| compound | system | functional | remark | adsorption energy (negative if bound) [eV] |
|---|---|---|---|---|
| Ru(acac)3 adsorbed on Al-precovered Ru(10$\bar{1}$5) (5.9 Al/nm²) | 1.69 nm² cell, acac: acetylacetonate | r2SCAN+rVV10//rev-vdW-DF2 | the same calculation in rev-vdW-DF2 missed its lab check on clean surfaces | -3.27 |